PBEsol run on Al4GaP3As2 (Cm), (010) slab, 5.9 Å thick film finished: surface energy = 0.95 J m-2
PBEsol run on Ti3InN (Pm-3m), Ca substituting for In, 1 in 8 finished: substitutional energy = 2.77 eV
SG4 run on NbRu6Al5 (Immm), (001) slab, 12.7 Å thick film finished: electronic DOS in a window of about ±0.2 eV centered on the Fermi energy = 0.809 states/eV per atom
SevenNet-0 (machine-learned potential) run on Mg2YAg (F-43m) finished: Voigt–Reuss–Hill shear modulus = 12.46 GPa, Hill-averaged Young's modulus = 34.42 GPa, elastic tensor component C11 = 56.50 GPa, elastic tensor component C12 = 44.05 GPa, elastic tensor component C44 = 19.77 GPa, Poisson's ratio (Hill) = 0.381